compound & symmetry & system & theory & result \\
\hline
cubic Hf2ReZn & Fm-3m & partner: sapphire(0001) & r2SCAN meta-GGA & r2SCAN-calculated adhesion work of the interface with (0001) sapphire 3.12 J/m^2 \\
hexagonal BeGe2Hf3Ti3 & P-62m & partner: sapphire(0001) & r2SCAN meta-GGA & r2SCAN-calculated adhesion work of the interface with (0001) sapphire 1.74 J/m^2 \\
half-Heusler FeSbTi & - & partner: sapphire(0001) & r2SCAN meta-GGA & r2SCAN-calculated adhesion work of the interface with (0001) sapphire 2.16 J/m^2 \\
tetragonal O4Pt2Y & I41/a & partner: sapphire(0001) & r2SCAN meta-GGA & r2SCAN-calculated adhesion work of the interface with (0001) sapphire 1.81 J/m^2; r2SCAN adhesion-to-cohesion ratio on (0001) sapphire 0.51 \\
tetragonal Hf4Os3Zn & P4/mmm & - & r2SCAN meta-GGA & r2SCAN-calculated adhesion work of the interface with (0001) sapphire 1.29 J/m^2; r2SCAN adhesion-to-cohesion ratio on (0001) sapphire 0.32 \\